zinc-blende AlAs (space group F$\bar{4}$3m), $\mathrm{F_{i}}$; HSE06; d$_{NN}$(F–Al) at q = +1 1.74 angstrom; d$_{NN}$(F–Al) at q = -1 2.06 angstrom
cubic AlP, $\mathrm{F_{P}}$; r2SCAN; d$_{NN}$(F–Al) at q = 0 1.87 angstrom; displacement of F from the lattice site in charge state 0 1.21 angstrom